{"compound": "TS-2 of aqueous OH⁻ attack cleaving the Si–Si bond in Si(OH)₃-SiF₃, a silicon cluster model", "system": "3 further explicit waters, etchant at 1 mol/L, associative path; at this point: Si-Si breaks", "method": "B3LYP-D4/C-PCM", "distance between the central Si and the leaving Si [Å]": 2.854, "magnitude of the imaginary frequency ν‡ [cm^-1]": 138}